First-principles data

polar orthorhombic (Pca21) HfO2 with Se on 6.25% of the anion sites, stress-free, Hf32O60Se4 cell
functional: r2SCAN+rVV10
average polar distortion amplitude per anion, measured from the fluorite positions: 0.293 Å